pseudomorphic Si0.5Ge0.5 on Si(001), Ge atom (bonded to 1 Si at 2.40 Å and 2 Ge at 2.45 to 2.60 Å; 2.1 Å from the defect's centre; 4.9 Å into the Si0.5Ge0.5 from the interface) at a Ge vacancy (charge 0; 3.5 Å into the Si0.5Ge0.5 from the interface) in a stack by r²SCAN ΔSCF on HSE06 geometries (remark: atoms' shifts narrowly missed their lab check; one small model of the interface) => Ge 2p core-level shift relative to the same atom in the defect-free structure -0.21 eV